Calculated properties

formula  space group  case  functional  remark  E_vac − E_CBM (semilocal DFT) [eV]  VBM depth below vacuum (semi-local functional) [eV]  observed
KH2AsO4(110) surface  #43  -  r2SCAN+rVV10  -  2.46  7.29  -
In4Te3  Pnnm  (010) surface  DFT-r2SCAN  -  4.14  4.60  -
Sm2Sn2O7  Fd-3m  (110) surface  DFT-r2SCAN  4f levels left out  2.28  5.88  -
4H-SiC(11-20) surface  -  -  r2SCAN+rVV10  -  3.54  6.11  SiC (4H, P63mc): electron affinity 3.17 eV; SiC (phase not stated): ionisation energy 6.46 eV (p-type; sum of electron affinity and band gap)
half-Heusler TiPtSn(111) surface  -  -  r2SCAN+rVV10  from the mean of two faces 0.5 eV apart  3.30  4.29  -
Ca2P2Se6(011) surface  #14  -  r2SCAN+rVV10  about 0.4 eV more on a face of like energy  3.16  5.72  -
CuPt-ordered GaAlAs2  R3m  (11-20) surface  r2SCAN+rVV10  -  3.85  5.36  -
BaCrF5(001) surface  #19  -  r2SCAN+rVV10  -  1.98  5.52  -
BiSb3Te6  R3m  (0001) surface  r2SCAN+rVV10  -  4.41  4.80  -
Na2PdP2O7(100) surface  #15  -  r2SCAN+rVV10  about 2.0 eV more on a face of like energy  3.49  5.50  -
BePbP2(112) surface  #122  -  r2SCAN+rVV10  from the mean of two faces 0.9 eV apart; about 0.4 eV more on a face of like energy; a learned potential puts a cut that couldn't be used 0.07 J/m² lower  4.46  4.75  -
CuBeGaSe3(010) surface  #8  -  r2SCAN+rVV10  -  3.64  4.85  -
Ta2SbO6F  Imma  (110) surface  r2SCAN+rVV10  the crystal distorts in a learned potential  4.76  7.31  -
RbBiTe2(10-14) surface  #166  -  r2SCAN+rVV10  -  3.50  4.88  -
HgGa4Sb4Te(11-20) surface  #160  -  r2SCAN+rVV10  -  4.47  4.67  -
LuGaO3(11-20) surface  #185  -  r2SCAN+rVV10  -  3.05  6.36  -
SnB2O3F2  P31m  (10-10) surface  r2SCAN+rVV10  -  1.65  6.65  -
Cu2ZnSiTe2S2(010) surface  #42  -  r2SCAN+rVV10  a learned potential puts a cut that couldn't be used 0.13 J/m² lower  4.50  4.91  -
Tb3NbO7(201) surface  #63  -  DFT-r2SCAN  a learned potential puts a cut that couldn't be used 0.23 J/m² lower; the crystal distorts in a learned potential; 4f levels left out  3.60  6.85  -
LiSbO2(010) surface  #15  -  r2SCAN+rVV10  -  2.94  5.24  -
zircon-type NbBO4(101) surface  -  -  r2SCAN+rVV10  about 0.7 eV more on a face of like energy  4.18  7.33  -
Sc2TeSe2(011) surface  #71  -  r2SCAN+rVV10  -  4.78  5.46  -
LiBaYTe3  Cmcm  (011) surface  r2SCAN+rVV10  about 0.8 eV less on a face of like energy  3.91  5.15  -
Sc2TeO6(03-32) surface  #150  -  DFT-r2SCAN  about 0.3 eV more on a face of like energy  3.83  7.55  -